Crystal; Symmetry; Case; Method; Remark; Result; lab value
Ni3O; P6322; on the lattice of Ni3N; DFT (PBEsol); -; "mean nearest-neighbour distance 1.894 Å; mean distance d_avg of the 6 nearest atoms from the O site 1.894 Å"; -
monoclinic ScIn4; P2_1/m, #11; fixed YIn4 cell; DFT (PBEsol); -; "mean nearest-neighbour distance 3.168 Å; mean distance d_avg of the 12 nearest atoms from the Sc site 3.238 Å"; -
Cu3Ti-type Cu3Sn; -; +2.4% shear deformation between [100] and [010]; r2SCAN meta-GGA; -; "mean nearest-neighbour distance 2.606 Å; shortest Sn nearest-neighbour distance 2.682 Å; longest Sn–neighbour distance in the first coordination sphere 2.766 Å"; -
orthorhombic Ag2Te3; Fdd2, #43; +3.6% shear deformation between [001] and [100]; r2SCAN meta-GGA; -; "mean nearest-neighbour distance 2.760 Å; shortest Te nearest-neighbour distance 2.726 Å; longest Te–neighbour distance in the first coordination sphere 3.277 Å"; -
trigonal InSb4Se7; P-3m1, #164; fixed InSb4Te7 cell; r2SCAN+rVV10; -; "mean nearest-neighbour distance 2.876 Å; average first-shell bond length around the Se site 2.952 Å"; -
orthorhombic Hf2Mn2N; Cmmm, #65; fixed Hf2Ti2N cell; r2SCAN meta-GGA; -; "mean nearest-neighbour distance 2.173 Å; average first-shell bond length around the Mn site 2.135 Å"; -
Au4Ni3; Cm; on the lattice of Rh4Ni3; DFT (PBEsol); -; "mean nearest-neighbour distance 2.488 Å; mean distance d_avg of the 12 nearest atoms from the Au site 2.609 Å"; -
pyrite-type GeN2; -; (001)-plane biaxial strain: +1%, cell clamped out of plane; r2SCAN meta-GGA; -; "mean nearest-neighbour distance 1.644 Å; shortest N nearest-neighbour distance 1.460 Å; longest N–neighbour distance in the first coordination sphere 1.460 Å"; -
trigonal Zr2TiS2Se4; P3m1, #156; (0001)-plane biaxial strain: +2%, cell clamped out of plane; r2SCAN+D3(BJ); -; "mean nearest-neighbour distance 2.619 Å; shortest S nearest-neighbour distance 2.580 Å; longest S–neighbour distance in the first coordination sphere 2.581 Å"; -
rhombohedral Sb2In2Se3Te3; R3m, #160; fixed Sb2As2Se3Te3 cell; rev-vdW-DF2; -; "mean nearest-neighbour distance 2.879 Å; mean distance d_avg of the 6 nearest atoms from the In site 2.847 Å"; -
trigonal TiNb3Se8; P-3m1, #164; fixed TiNb3S8 cell; r2SCAN+D3(BJ); -; "mean nearest-neighbour distance 2.533 Å; mean distance d_avg of the 3 nearest atoms from the Se site 2.546 Å"; -
YAgCuSn; F-43m; on the lattice of YAgCuPb; r2SCAN meta-GGA; -; "mean nearest-neighbour distance 2.998 Å; mean distance d_avg of the 8 nearest atoms from the Sn site 2.998 Å"; -
Pt5Pd2Zn; I4/mmm; +2.4% biaxial strain in the (100) plane, other dimensions held; r2SCAN meta-GGA; -; "mean nearest-neighbour distance 2.771 Å; shortest Pt nearest-neighbour distance 2.761 Å; longest Pt–neighbour distance in the first coordination sphere 2.917 Å"; -
monoclinic NbSn2Se6; C2/m, #12; fixed NbSn2S6 cell; r2SCAN+D3(BJ); -; "mean nearest-neighbour distance 2.599 Å; mean distance d_avg of the 3 nearest atoms from the Se site 2.633 Å"; -
trigonal NaLiZnS2; P3m1, #156; (0001)-plane biaxial strain: +1.5%, cell clamped out of plane; HSE06 hybrid DFT; -; "mean nearest-neighbour distance 2.466 Å; shortest S nearest-neighbour distance 2.320 Å; longest S–neighbour distance in the first coordination sphere 2.563 Å"; -
Pd8Te; I4/mmm; +2.25% uniaxial strain along [110], other dimensions held; r2SCAN meta-GGA; -; "mean nearest-neighbour distance 2.792 Å; shortest Pd nearest-neighbour distance 2.785 Å; longest Pd–neighbour distance in the first coordination sphere 2.877 Å"; -
monoclinic PdNi7Si8; Cm, #8; (010)-plane biaxial strain: +2%, cell clamped out of plane; r2SCAN meta-GGA; -; "mean nearest-neighbour distance 2.307 Å; shortest Ni nearest-neighbour distance 2.274 Å; longest Ni–neighbour distance in the first coordination sphere 2.772 Å"; -
hcp Ar; P6_3/mmc, #194; -; HSE06+D3; doubtful: two programs disagree under rVV10; "mean nearest-neighbour distance 3.912 Å; length of lattice vector a 3.917 Å; length of lattice vector c 6.384 Å; mean distance d_avg of the 12 nearest atoms from the Ar site 3.914 Å"; a = 3.76, c = 6.141 Å (hcp, below -189.40 C)
Cd2Ga2O5; R3m; on the lattice of Cd2In2O5; HSE06 hybrid DFT; -; "mean nearest-neighbour distance 2.130 Å; average first-shell bond length around the Ga site 2.146 Å"; -
PtCoO2; R-3m; +1.12% shear strain between [1-100] and [0001]; r2SCAN meta-GGA; -; "mean nearest-neighbour distance 1.920 Å; shortest O nearest-neighbour distance 1.893 Å; longest O–neighbour distance in the first coordination sphere 2.000 Å"; -
monoclinic Fe2Pt3Pd7; C2/m, #12; +5.4% shear deformation between [010] and [100]; DFT (PBEsol); -; "mean nearest-neighbour distance 2.654 Å; shortest Pt nearest-neighbour distance 2.643 Å; longest Pt–neighbour distance in the first coordination sphere 2.828 Å"; -
M-type LuTaO4; C2/c; +1% biaxial strain in the (001) plane, other dimensions held; HSE06 hybrid DFT; -; "mean nearest-neighbour distance 1.959 Å; shortest O nearest-neighbour distance 1.865 Å; longest O–neighbour distance in the first coordination sphere 1.942 Å"; -
Cs3GeSb3; Cm; on the lattice of Cs3PbSb3; r2SCAN meta-GGA; -; "mean nearest-neighbour distance 3.280 Å; mean distance d_avg of the 3 nearest atoms from the Ge site 2.809 Å"; -
Ag2TlSe2; I4/mmm; on the lattice of Cu2TlSe2; r2SCAN meta-GGA; -; "mean nearest-neighbour distance 2.790 Å; mean distance d_avg of the 8 nearest atoms from the Ag site 2.705 Å"; -
monoclinic BaRuO3; P2_1/m, #11; fixed SrRuO3 cell; HSE06 hybrid DFT; -; "mean nearest-neighbour distance 2.019 Å; mean distance d_avg of the 8 nearest atoms from the Ba site 2.600 Å"; -
orthorhombic Nb15Co; Cmmm, #65; +1.6% strain along the [010] axis, no transverse cell relaxation; r2SCAN meta-GGA; -; "mean nearest-neighbour distance 2.783 Å; shortest Nb nearest-neighbour distance 2.727 Å; longest Nb–neighbour distance in the first coordination sphere 3.363 Å"; -
cubic KMgF3; Pm-3m, #221; fixed KCdF3 cell; DFT (PBEsol); -; "mean nearest-neighbour distance 2.371 Å; mean distance d_avg of the 6 nearest atoms from the Mg site 2.190 Å"; -
orthorhombic MnFe3Co2Pt4; Pmm2, #25; fixed MnFe3Co2Ni4 cell; r2SCAN meta-GGA; -; "mean nearest-neighbour distance 2.453 Å; mean distance d_avg of the 12 nearest atoms from the Pt site 2.537 Å"; -
trigonal NiPtO4; P-3m1, #164; -3% strain along the [0001] axis, no transverse cell relaxation; r2SCAN+rVV10; -; "mean nearest-neighbour distance 1.956 Å; shortest Pt nearest-neighbour distance 1.998 Å; longest Pt–neighbour distance in the first coordination sphere 1.999 Å"; -
tetragonal Gd2SbO2; I4/mmm, #139; fixed Sc2SbO2 cell; DFT (PBEsol); -; "mean nearest-neighbour distance 2.369 Å; mean distance d_avg of the 4 nearest atoms from the Gd site 2.163 Å"; -
InAs4Al2N7; R3m; on the lattice of InGa4Al2N7; DFT (PBEsol); -; "mean nearest-neighbour distance 1.881 Å; mean distance d_avg of the 4 nearest atoms from the As site 2.032 Å"; -
BaP2O6; C2/c; on the lattice of BaAs2O6; r2SCAN meta-GGA; -; "mean nearest-neighbour distance 1.733 Å; average first-shell bond length around the P site 1.681 Å"; -